Computed values

compound, symmetry, case, functional, remark, result
tetragonal TiSrO3, -, "Au at the Ti position, charge -2, spin 1/2, about C1 symmetry, nucleus: Au with 6 O at 2.09 to 2.33 Å, part of the defect and with the most spin", PBEsol on HSE06 geometries, "transition-metal guests' couplings missed their lab check; this charge is never the stable one; some of the distortion may be the host's own; the orbital term is left out, and may be large", ¹⁹⁷Au Fermi contact term a_iso -108 MHz; dipolar part T of the ¹⁹⁷Au hyperfine coupling (A∥ = a_iso + 2T) -22.1 MHz
a-InGaZnO4 (cooling rate 3 K/ps), -, "O atom (neighbours Ga at 1.81 Å (which has 4 O), In at 2.13 Å (6 O), In at 2.20 Å (5 O), In at 2.63 Å (5 O); 2.5 Å from the defect) at an O vacancy (charge 0; the missing O was bonded to 2 In and 1 Ga; nearest metals Ga at 1.5 Å, In at 1.8 Å, In at 2.4 Å, Zn at 3.2 Å and Zn at 3.2 Å), 1 eV broadening, energy scale calibrated to ZnO's measured peak", r2SCAN with half a core hole, such values missed their lab check; a learned potential made the glass, "X-ray absorption onset E_onset at the O K edge (0.25 Mb criterion) 531.62 eV; centroid energy of the O K-edge absorption spectrum between 528 and 548 eV 538.85 eV; X-ray absorption peak energy E_p (O K edge, 1st of 4 peaks) 533.6 eV; O K-edge photoabsorption peak location (no. 2 of 4) 535.3 eV; position of the 3rd of 4 oxygen K-edge X-ray absorption peaks 538.5 eV; O K-edge XANES peak energy (peak 4 of 4) 540.7 eV"
atomic N adsorbed on Rh(111) precovered with 1.9 (EtCp) per nm², -, 1.57 nm² cell, RPBE//rev-vdW-DF2, the same calculation in rev-vdW-DF2 missed its lab check on clean surfaces; the clean surface's cell may differ in width, weakening of adsorption relative to the clean surface (positive if weaker) 0.10 eV
the reaction SiH3N(CH3)2* → SiH2N(CH3)2* + H* on Si-terminated CoSi2(111) precovered with 5.4 Co per nm², -, 1.12 nm² cell, harmonic transition-state theory on r2SCAN+rVV10//rev-vdW-DF2, "the same calculation in rev-vdW-DF2 missed its lab check on clean surfaces' barriers; may include the slab's own magnetism; no saddle was found on the path; may be too fast, as any rise to the separated fragments isn't counted", reactive sticking coefficient at 300 °C (log10) 0.0
regular Si-O bond near the SiO2/Si(001) interface, -, "0.7 Å into the amorphous SiO2 from interface 1, total charge 0, reaction: among the atoms of Si-O + HCl, a step that breaks Cl-H and forms Si-Cl and O-H", HISS, one path at one site in one model; a more direct path may be much lower; not checked against measurements, ΔE_TS vs. neutral site + HCl(g) 1.73 eV
free-standing (011) slab of polar orthorhombic (Pca21) Hf0.5Zr0.5O2 with 8 cation layers, -, "polar axis c, Hf and Zr in alternate planes, at -1.5% biaxial strain, bare", r2SCAN+rVV10, not checked against measurements; it may have no barrier to the lower form; only metastable, "polar displacement at the film center normalized to the bulk value (along the bulk polar direction) 48 %; magnitude of the in-plane cation–anion polar displacement at the film center 0.155 angstrom; polar cation shift u_⊥ w.r.t. anions (film center, toward the + face) 0.057 angstrom"
rearranged model of free-OH-bearing amorphous SiO2 with HCl adsorbed at an areal density of 2.8 nm⁻², -, 1.45 nm² cell, r2SCAN+rVV10, "a rebuilt layer, which a real surface needn't reach; one patch of a glass that a learned potential made", "avg. Bader partial charge prior to modification, surface O binding 1 added H -1.67 e; avg. Bader partial charge, surface O carrying 1 added H, after modification -1.49 e; mean O–Si back-bond length after modification, intact back bonds of surface O bonded to 1 added H 1.606 angstrom"
4H-SiC, P63mc, "interstitial Si, 4H polytype, charge +1, spin 1/2, about C1 symmetry, nucleus: C with 4 Si at 1.87 to 1.90 Å, 6.64 Å from the atom with the most spin", PBEsol on HSE06 geometries, this charge is never the stable one; probably depends on the cell's size; sensitive to the k-mesh, spin density integrated over the atom's Voronoi cell 0.013 electrons
the reaction cyclo[C(CH3)CH2CH2CHCH]* → MeCpH* + H* on Al-terminated D023-ZrAl3(110), -, MeCpH: 1-methylcyclopentadiene, r2SCAN+rVV10//rev-vdW-DF2, not checked against measurements, reaction energy at infinite separation of the adsorbed species 0.41 eV
"transition state 2 of the aqueous-phase ScCl2(H2O)-OSc(OH)2(H2O) + HCl reaction (Sc–O scission, cluster model of Sc2O3)", -, "3 further explicit waters, etchant at 1 mol/L, its parts already together, a path on which the metal first binds the new group; at this point: Sc-O breaks", ωB97M-V/SMD//B3LYP-D4, -, Sc-O Wiberg bond order (bond to the leaving group) 0.07; central Sc atomic charge (IAO) 1.09 e; IAO charge on the leaving O -0.84 e
O on N's site with added H near the interface of Si3N4 on the polar faces of GaN, -, "6.0 Å into the GaN from interface 2, the N face, (000-1), of GaN against Si3N4", HISS, one site in one model; not checked against measurements, defect passivation energy with a reservoir of H2 molecules and a mid-gap Fermi level in GaN (negative for an exothermic reaction) 0.45 eV
beta-Si3N4, "P63/m, No. 176", "complex of Al at the Si position and a H interstitial defect, net spin 0 μB at charge 0 and 1 μB at charge -1, in a metastable form at charge -1", DD-r2SCAN, one charge is never the lowest (negative U); such values missed their lab check, "lattice relaxation energy in charge state 0, starting from the relaxed structure of charge state -1 1.98 eV; S_HR in charge state 0, from the geometry of charge state -1 32; effective phonon energy ħΩ in charge state 0, along the 0/-1 configuration coordinate 59 meV; effective phonon energy ħΩ in charge state -1, along the 0/-1 configuration coordinate 54 meV; emission FWHM at 0 K for hole capture in charge state -1 0.89 eV"